{"compound": "rutile germanium dioxide", "system": "Al_Ge–Si_Ge complex, charge 0, spin 1/2, about Cs symmetry, nucleus: Ge with 6 O at 1.83 to 2.02 Å, 2.02 Å from the atom with the most spin", "method": "r²SCAN on HSE06 geometries", "remark": "the isotropic part lacks core polarization", "isotropic hyperfine coupling A_iso of the ⁷³Ge nucleus [MHz]": 6.96, "⁷³Ge axial hyperfine parameter b (defined by A∥ = a + 2b) [MHz]": 0.26}
{"compound": "diamond-cubic germanium", "space_group": "#227", "system": "Va_Ge–H_i complex, at the measured lattice, charge 0, spin 1/2, about Cs symmetry, nucleus: Ge with 4 Ge at 2.45 Å, 4.14 Å from the atom with the most spin", "method": "r²SCAN on HSE06 geometries", "remark": "probably depends on the cell's size; sensitive to the k-mesh; rough, as it's sensitive to the k-mesh; the isotropic part lacks core polarization", "isotropic hyperfine coupling A_iso of the ⁷³Ge nucleus [MHz]": -6.92, "⁷³Ge axial hyperfine parameter b (defined by A∥ = a + 2b) [MHz]": -2.06}